Q: What does r2SCAN+rVV10 give for AgBa2N in Cmcm?
A: The plasma frequency is 0.95 eV, the rms Fermi velocity is 4.14 ×10⁵ m/s, the resistivity times mean free path is 241 ×10⁻¹⁶ Ω m², the lowest plasma frequency is 0.64 eV, the highest plasma frequency is 1.25 eV and the resistivity times mean free path along best axis is 157 ×10⁻¹⁶ Ω m².

Q: What does r²SCAN give for MgAg2Ga in P63/mmc?
A: The states at the Fermi level per eV per atom of its element (Ag 4d) is 0.044, the states at the Fermi level per eV per atom of its element (Ga 4s) is 0.063 and the states at the Fermi level per eV per atom of its element (Ga 4p) is 0.52.